pristine (111) facet of Al, ordered monolayer of the alkyne C20H38 (R-C≡CH → RCC* + ½ H2, R = octadecyl) by r²SCAN+rVV10 on rev-vdW-DF2 geometries (remark: not checked against measurements; a thicker slab binds a little more weakly; a small difference, which magnifies errors) → reaction energy per additional molecule as coverage goes from 3.63 to 4.15 nm⁻² (negative if favourable) -2.0 eV, reaction energy per additional molecule as coverage goes from 4.15 to 4.84 nm⁻² (negative if favourable) -1.5 eV
bare RuO2(110), ordered monolayer of the sulfonic acid C6H6O3S (R-SO3H → RSO3* + H*, R = phenyl, H* on a surface anion) by optB88-vdW on rev-vdW-DF2 geometries (remark: not checked against measurements; r2SCAN+rVV10's magnetism here may be an artefact; a small difference, which magnifies errors; at one density or more, not every molecule is bonded to the surface; at one density or more, without spin, though the layer may be magnetic) → reaction energy per additional molecule as coverage goes from 3.40 to 5.10 nm⁻² (negative if favourable) 0.1 eV